Simulation summary

- MoAlB4 (P6/mmm), (0001) surface, slab: large: r²SCAN NH₃ adsorption energy (r2SCAN) -1.00 eV
- AcGeRh₂ (Cmcm), slab: large: r²SCAN NH₃ adsorption energy (r2SCAN) -0.92 eV
- BCo₈P₃Pt₁₆(100) (P4mm): r²SCAN NH₃ adsorption energy (r2SCAN) -1.16 eV